Q: What does r2SCAN+SOC give for neutral antisite titanium on the strontium sublattice (site 2 of 2) in O9 Sr3 Ta2 Ti1 (P3̄m1) (periodic cell with 45 atoms)?
A: The density of states within about 0.4 eV of the Fermi level is 0.265 states/eV per atom.

Task: estimate the mBEEF result for the (112̄0) surface plane of Ni1 Si2 Sr1 (R3m) (thickness t = 9.7 Å) (remark: doubtful: it includes the strain energy of another functional's geometry).
Answer: surface energy 0.84 J/m²

Task: estimate the rVV10 result for a 2D form of Cu1 Ni1 S4 (C2/c) (2L).
Answer: cleavage energy 0.38 J/m²

Task: estimate the DFT-HSE06 result for gallium-site tin (next to 6 Ga and 6 Ti) in Ga2 N2 Ta1 Ti3 (P3m1) (1 of 8 replaced).
Answer: substitution energy 0.52 eV

Q: What does SevenNet-0 (machine-learned potential) give for Cu2 Pd5 Sb1 (I4/mmm) (remark: doubtful: it relaxed to a cell whose proportions differ from the given one's by over 8%)?
A: The lowest optical phonon at the zone centre (negative if imaginary) is 73.68 cm⁻¹.

Q: What does DFT-PBEsol give for K2AuBr4 (P4/mmm)?
A: The density of states within about 0.4 eV of the Fermi level is 0.285 states/eV per atom, the shear modulus (Hill average) is 6.71 GPa, the Young's modulus (Hill average) is 17.13 GPa, the elastic constant C11 is 25.81 GPa, the elastic constant C12 is 10.21 GPa and the elastic constant C13 is 6.15 GPa.

Task: estimate the DFT-r2SCAN result for Al1 Mg2 O6 Sb1 (R3).
Answer: mean electron effective mass 0.41 electron masses

Q: What does DFT-r2SCAN give for the (1 1 0) surface plane of Mn1 Ni2 Sc3 (P4/mmm) (thickness t = 6.6 Å)?
A: The density of states within about 0.2 eV of the Fermi level is 0.805 states/eV per atom, the spin polarisation near the Fermi level is -16.93 % and the largest spin moment on one atom is 4.077 μB.

Task: estimate the DFT-r2SCAN result for Si substituting for Ge in Cu2Sb-type MnAlGe (P4/nmm) (1 in 8) (remark: doubtful).
Answer: substitution energy -0.20 eV

Q: What does DFT (LDA) give for the (1 0 0) surface plane of Al1 Mg4 Pd1 (I422) (thickness t = 13.4 Å) (remark: doubtful: it includes the strain energy of another functional's geometry)?
A: The surface energy is 1.00 J/m².

Q: What does OFR2 give for Ni1 Ta1 (P4/nmm)?
A: The density of states within about 0.4 eV of the Fermi level is 0.543 states/eV per atom.

Task: estimate the MS0 result for the (1 0 1) surface plane of Sb2 Sr2 Te1 (I4/mmm) (thickness t = 8.3 Å) (remark: doubtful: it includes the strain energy of another functional's geometry).
Answer: surface energy 0.41 J/m²

Task: estimate the DFT-HSE06 result for the (100) surface of Ag5F3Br2 (C2/m) (10.3 Å film).
Answer: ionization potential 6.58 eV

Q: What does DFT-PBEsol give for V substituting for Cd (next to 4 Te) in Cd3Hg2Se2Te3 (Cm) (1 in 9) (remark: doubtful: the moment doesn't fit the electron count, so bands are partly filled on this k-mesh)?
A: The net spin moment of the cell is 2.75 μB and the largest spin moment on one atom is 2.262 μB.

Q: What does DFT-r2SCAN give for B8 Cr4 Nb1 Ta3 (Cm)?
A: The density of states within about 0.4 eV of the Fermi level is 0.476 states/eV per atom and the energy of mixing from NbCrB2 and TaCrB2 in the Amm2 structure is -0.359 meV/atom.

Q: What does r2SCAN-L give for neutral antisite molybdenum on the copper sublattice (next to 4 Cu, 4 Mo and 4 Pt) in Cu3 Mo3 Pt2 (P4̄m2) (periodic cell with 32 atoms)?
A: The density of states within about 0.4 eV of the Fermi level is 0.640 states/eV per atom.

Task: estimate the HSE12s result for the (1 0 0) surface plane of Au4 Ga1 Hf1 (Cmmm) (thickness t = 4.9 Å).
Answer: work function 4.72 eV

Q: What does DFT-r2SCAN give for the (110) surface of TiRhCoZn (F-43m) (4.2 Å film)?
A: The mean distance to the nearest neighbour is 2.355 Å, the distance between the film's outermost nuclei is 2.462 Å and the shortest distance between two atoms is 2.250 Å.

Task: estimate the DFT-PBEsol result for Ga1 Sr1 Zn1 (Imm2).
Answer: lowest optical phonon at the zone centre (negative if imaginary) 58.56 cm⁻¹

Q: What does DFT-PBEsol give for Hf3 O2 Zn2 Zr3 (Cm)?
A: The calculated band gap is 0.00 eV.

Q: What does DFT-HSE06 give for a neutral fluorine self-interstitial in F6 K1 Pd1 Rb2 (I4/m) (30-atom supercell, referenced to the pure elements) (remark: doubtful: it includes the strain energy of another functional's geometry)?
A: The formation energy is -0.94 eV.

Q: What does MS-B86bl give for a (100) film of Ta2WTiC4 (about 9 Å thick) (remark: doubtful)?
A: The density of states within about 0.2 eV of the Fermi level is 0.386 states/eV per atom.

Q: What does MS2 give for a 2D form of I4 Li1 Sc1 (C2/m) (layer count 1)?
A: The calculated band gap is 1.97 eV.

Task: estimate the DFT-r2SCAN result for Pb substituting for Sn in Sr2Rh3Sn (R-3m) (1 in 4).
Answer: lattice constant a 5.797 Å, lattice constant c 12.82 Å, mean distance from the doped site to its 6 nearest neighbours 2.752 Å and change in volume per atom 0.691 %

Task: estimate the DFT-r2SCAN result for Ir1 Ni3 (P4/mmm).
Answer: density of states within about 0.2 eV of the Fermi level 1.239 states/eV per atom, mean Fermi velocity 2.929 10⁵ m/s, spin polarisation near the Fermi level -46.05 % and largest spin moment on one atom 0.814 μB

Task: estimate the DFT-r2SCAN result for a neutral silicon vacancy in thenardite-type cadmium orthosilicate (periodic cell with 28 atoms).
Answer: mean outward shift of the defect site's first shell of neighbours -0.001 Å and largest shift of a host atom 0.158 Å

Q: What does DFT-PBEsol give for a neutral Fe vacancy (site 3 of 3) in V2Fe3Pt3 (Pmmm) (32-atom cell, from the pure elements) (remark: doubtful)?
A: The formation energy is 1.68 eV.

Task: estimate the rSCAN result for Ge4 Mo1 V1 (Cmme) (remark: doubtful: it includes the strain energy of another functional's geometry).
Answer: formation energy -0.10 eV per atom

Q: What does DFT-PBEsol give for the (1 0 0) surface plane of K1 O5 Ru1 Sr2 (Immm) (thickness t = 7.7 Å) (remark: not the ground state)?
A: The largest spin moment on one atom is 1.521 μB.

Q: What does DFT-PBEsol give for Ag1 Li1 O4 Sb2 (Pm) (remark: doubtful: the cell and its end members may not have kept one structure)?
A: The energy of mixing from LiSbO2 and AgSbO2 in the P21/m structure is 7.136 meV/atom.

Task: estimate the BLYP result for Al6 Nb1 Pt2 W3 (R3m) (remark: doubtful: it includes the strain energy of another functional's geometry).
Answer: formation energy -0.37 eV per atom

Task: estimate the SevenNet-0 (machine-learned potential) result for Mg3CdB8 (P6/mmm).
Answer: elastic constant C44 19.51 GPa, highest zone-centre vibration of the computed cell 777.9 cm⁻¹, energy of mixing from MgB2 and CdB2 in the P6/mmm structure -3.598 meV/atom and Poisson's ratio (Hill average) 0.340